DFT results

[r2SCAN] Ir4MgY (F-43m): colour CIELAB (L*) = 87, colour CIELAB (a*) = 2, colour CIELAB (b*) = -7, colour CIELAB (C*) = 7